DFT (PBEsol) gives P substituting for B in Sr2Pt6BSb (R-3m) (1 in 4) a near-Fermi-level density of states (DOS, window half-width ≈ 0.4 eV) of 0.400 states/eV per atom. MS-PBEl gives Hf substituting for Zr (next to 5 Rh and 3 Ru) in Zr3RuRh2 (P-3m1) (1 in 18) (remark: doubtful: it includes the strain energy of another functional's geometry) a substitution energy of -0.2 eV.